Simulation summary

[r²SCAN+U+rVV10] monoclinic Cs2SrCrI6 (C2/m, #12): effective density of states in the valence band at 300 K = 1e+20 cm⁻³, splitting between the top valence band and the next same-spin band = 0.81 eV, energy spacing ΔE between the α- and β-spin valence-band tops = 0.93 eV
[r²SCAN] CdRhF6 (R-3): effective density of states in the valence band at 300 K = 1.8e+21 cm⁻³, splitting between the top valence band and the next same-spin band = 0.00 eV, energy spacing ΔE between the α- and β-spin valence-band tops = 0.33 eV
[r²SCAN] Fr2KGdF6 (P-1): effective density of states in the valence band at 300 K = 2.6e+21 cm⁻³, splitting between the top valence band and the next same-spin band = 0.00 eV, energy spacing ΔE between the α- and β-spin valence-band tops = 0.91 eV
[r²SCAN] tetragonal Tl2PaNpO6 (I4/mmm, #139): effective density of states in the valence band at 300 K = 3e+20 cm⁻³, splitting between the top valence band and the next same-spin band = 0.40 eV, energy spacing ΔE between the α- and β-spin valence-band tops = 1.14 eV
[r²SCAN+U] monoclinic LiGaVO4 (C2/m, #12): effective density of states in the valence band at 300 K = 1.9e+20 cm⁻³, splitting between the top valence band and the next same-spin band = 0.15 eV, energy spacing ΔE between the α- and β-spin valence-band tops = 1.51 eV
[r²SCAN+U] orthorhombic CaNiMnO(PO4)2 (Pnma, #62): effective density of states in the valence band at 300 K = 6.4e+20 cm⁻³, splitting between the top valence band and the next same-spin band = 0.00 eV, energy spacing ΔE between the α- and β-spin valence-band tops = 0.12 eV
[r²SCAN+U] triclinic FeCr2V3(PO4)6 (P1, #1): effective density of states in the valence band at 300 K = 7.2e+20 cm⁻³, splitting between the top valence band and the next same-spin band = 0.05 eV, energy spacing ΔE between the α- and β-spin valence-band tops = 0.09 eV
[r²SCAN+U+rVV10] monoclinic TlNiFe2Cl8 (Cm, #8): effective density of states in the valence band at 300 K = 8.7e+20 cm⁻³, splitting between the top valence band and the next same-spin band = 1.07 eV, energy spacing ΔE between the α- and β-spin valence-band tops = 0.85 eV
[r²SCAN] B-type gadolinium pyrosilicate: effective density of states in the valence band at 300 K = 3.6e+20 cm⁻³, splitting between the top valence band and the next same-spin band = 0.05 eV, energy spacing ΔE between the α- and β-spin valence-band tops = 0.05 eV
[r²SCAN] ZnCr2Se4 (Fd-3m): effective density of states in the valence band at 300 K = 1.8e+20 cm⁻³, splitting between the top valence band and the next same-spin band = 0.00 eV, energy spacing ΔE between the α- and β-spin valence-band tops = 0.09 eV
[r²SCAN] YbIrF7 (P21): effective density of states in the valence band at 300 K = 8.4e+20 cm⁻³, splitting between the top valence band and the next same-spin band = 0.00 eV, energy spacing ΔE between the α- and β-spin valence-band tops = 0.35 eV
[r²SCAN+U+rVV10] trigonal RbBiNiCl6 (P312, #149): effective density of states in the valence band at 300 K = 1.5e+21 cm⁻³, splitting between the top valence band and the next same-spin band = 0.35 eV, energy spacing ΔE between the α- and β-spin valence-band tops = 0.06 eV
[r²SCAN+U+rVV10] monoclinic KCaMnCl5 (C2/c, #15): effective density of states in the valence band at 300 K = 5.3e+19 cm⁻³, splitting between the top valence band and the next same-spin band = 0.06 eV, energy spacing ΔE between the α- and β-spin valence-band tops = 0.69 eV
[r²SCAN+U] MgCoMn3O8 (C2/m): effective density of states in the valence band at 300 K = 2.3e+19 cm⁻³, splitting between the top valence band and the next same-spin band = 1.40 eV, energy spacing ΔE between the α- and β-spin valence-band tops = 0.55 eV
[r²SCAN+U] monoclinic Rb3MnO4 (C2, #5): effective density of states in the valence band at 300 K = 6.4e+20 cm⁻³, splitting between the top valence band and the next same-spin band = 0.03 eV, energy spacing ΔE between the α- and β-spin valence-band tops = 1.17 eV
[r²SCAN+U] monoclinic In2UBr6 (P21/c, #14): effective density of states in the valence band at 300 K = 4.2e+20 cm⁻³, splitting between the top valence band and the next same-spin band = 0.00 eV, energy spacing ΔE between the α- and β-spin valence-band tops = 0.04 eV
[r²SCAN+U] monoclinic Hg3UTe2Br6 (C2/m, #12): effective density of states in the valence band at 300 K = 1.5e+20 cm⁻³, splitting between the top valence band and the next same-spin band = 0.00 eV, energy spacing ΔE between the α- and β-spin valence-band tops = 0.40 eV
[r²SCAN] Cs2PdAuO4 (Amm2): effective density of states in the valence band at 300 K = 1e+20 cm⁻³, splitting between the top valence band and the next same-spin band = 0.01 eV, energy spacing ΔE between the α- and β-spin valence-band tops = 0.22 eV
[r²SCAN] monoclinic KEuCr2O8 (C2/m, #12): effective density of states in the valence band at 300 K = 4.5e+20 cm⁻³, splitting between the top valence band and the next same-spin band = 0.01 eV, energy spacing ΔE between the α- and β-spin valence-band tops = 0.38 eV
[r²SCAN+U] orthorhombic Na2V3O5(PO4)2 (Pccn, #56): effective density of states in the valence band at 300 K = 1.3e+21 cm⁻³, splitting between the top valence band and the next same-spin band = 0.00 eV, energy spacing ΔE between the α- and β-spin valence-band tops = 1.56 eV
[r²SCAN+U] triclinic MgV2O4 (P1, #1): effective density of states in the valence band at 300 K = 6.5e+20 cm⁻³, splitting between the top valence band and the next same-spin band = 0.01 eV, energy spacing ΔE between the α- and β-spin valence-band tops = 0.10 eV
[r²SCAN+U] BaNiReO6 (C2): effective density of states in the valence band at 300 K = 1.8e+20 cm⁻³, splitting between the top valence band and the next same-spin band = 0.46 eV, energy spacing ΔE between the α- and β-spin valence-band tops = 0.37 eV
[r²SCAN+U] CaV4O4(PO4)4 (P-1): effective density of states in the valence band at 300 K = 8.4e+20 cm⁻³, splitting between the top valence band and the next same-spin band = 0.05 eV, energy spacing ΔE between the α- and β-spin valence-band tops = 0.73 eV
[r²SCAN+U] tetragonal CaFeSnF6 (P42nm, #102): effective density of states in the valence band at 300 K = 5.8e+20 cm⁻³, splitting between the top valence band and the next same-spin band = 0.00 eV, energy spacing ΔE between the α- and β-spin valence-band tops = 0.84 eV